Calculated properties

formula	space group	case	functional	remark	result
Mg3H4Si2O9	P31m	sheet, 2 layers	HSE06+D3	-	theoretical band gap 0.86 eV
Ag5 Au6 Sn1(010)	No. 12	d<sub>slab</sub> = 13.1 Å	vdW-DF-C09	-	density of states within about 0.2 eV of the Fermi level 0.280 states/eV per atom
Mg1 Nb1 Pt2(110)	No. 123	d<sub>slab</sub> = 4.0 Å	DFT-r2SCAN	-	mean distance to the nearest neighbour 2.705 Å; distance between the film's outermost nuclei 2.333 Å; shortest distance between two atoms 2.668 Å
Ag2Cu	P-3m1	neutral Cu vacancy (12-fold site), 36-atom cell	DFT-PBEsol	-	density of states within about 0.4 eV of the Fermi level 0.282 states/eV per atom
Y2AlCoIr2	C2/m	-	DFT-r2SCAN	-	mean distance from Co to its 12 nearest neighbours 2.865 Å; mean distance from Ir to its 12 nearest neighbours 2.866 Å
Pb4SnSSe4	I4/m	(100) surface, 19.1 Å film	DFT-HSE06	-	theoretical smallest direct gap 1.211 eV
O8 Si2 Ti1 Zr1	No. 8	Hf<sub>Ti</sub> center, substituted fraction x = 1/4	DFT-r2SCAN	-	theoretical widest gap near the Fermi level 3.523 eV; theoretical gap between filled and empty levels 3.523 eV
K1 Sb1 Sr1(11-20)	No. 194	d<sub>slab</sub> = 11.5 Å	DFT-r2SCAN	-	mean distance to the nearest neighbour 3.389 Å; distance between the film's outermost nuclei 8.924 Å; shortest distance between two atoms 3.219 Å
Fe2 Nb2 Y1	No. 139	-	HISS	-	density of states within about 0.4 eV of the Fermi level 0.463 states/eV per atom
C4 Ge3 Si2 Sn3	No. 1	-	DFT-HSE06	doubtful: it includes the strain energy of another functional's geometry	formation energy 0.60 eV per atom
NbW3Mo	Fmm2	(010) surface, 4.5 Å film	r2SCAN+SOC	-	density of states within about 0.2 eV of the Fermi level 0.948 states/eV per atom
Al2 As2 Ga1 Sb1(010)	No. 44	d<sub>slab</sub> = 18.5 Å	r2SCAN+D3(BJ)-ATM	-	ionization potential 4.93 eV
Au2BrI	Cmme	Zn substituting for Au (6-fold site), 1 in 16	r2SCAN+D3(BJ)	-	lattice constant a 5.926 Å; lattice constant b 6.301 Å; lattice constant c 13.04 Å; change in volume per atom 1.528 %
Au1 Cl2 Cs4 H1	No. 10	O<sub>Cl</sub> center (site 1 of 2), substituted fraction x = 1/8	DFT-PBEsol	-	substitution energy 3.00 eV
Ca3Ag3As2Sb	P-62m	(10-10) surface, 6.2 Å film	PET-OMat-S (machine-learned potential)	-	surface energy 0.83 J/m²
LaBiO2IBr	Imm2	-	sX-LDA	-	onset of strong absorption (10 per μm) 3.783 eV; reflectance at 589 nm 17.77 %; refractive index at 589 nm 2.457; extinction coefficient at 589 nm 0.000; refractive index at 193 nm 1.972; extinction coefficient at 193 nm 1.771
Fe2 K1 La1 O6	No. 123	v<sub>La</sub><sup>0</sup> center, 40-site supercell, all Δμ = 0 relative to the elemental phases	DFT-HSE06	doubtful: it includes the strain energy of another functional's geometry	formation energy 14.30 eV
InGa5Al2N8	C222	neutral N-on-Ga antisite (site 2 of 3), 32-atom cell, from the pure elements	MACE-MPA-0+D3(BJ) (machine-learned potential)	-	formation energy 6.78 eV
Al2 Cu1(010)	No. 11	d<sub>slab</sub> = 7.0 Å	BEEF-vdW	-	work function 4.34 eV
Ca1 K2 S4 Sn2(010)	No. 12	d<sub>slab</sub> = 6.0 Å	N12-SX	-	ionization potential 4.43 eV
Cu4 Zn1	No. 12	-	DFT-PBEsol	-	volume 11.7 Å³ per atom
Al3 Ga1 In2 Sb6	No. 1	v<sub>In</sub><sup>0</sup> center, 36-site supercell, all Δμ = 0 relative to the elemental phases	BEEF-vdW	doubtful: it includes the strain energy of another functional's geometry	formation energy 1.76 eV
Li1 Lu1 Te2	No. 164	H<sub>i</sub><sup>0</sup> center, 36-site supercell, all Δμ = 0 relative to the elemental phases	DFT-HSE06	doubtful: it includes the strain energy of another functional's geometry	formation energy 1.86 eV
Ag9 Cu1(110)	No. 83	d<sub>slab</sub> = 18.0 Å	HISS	-	theoretical band gap 0.00 eV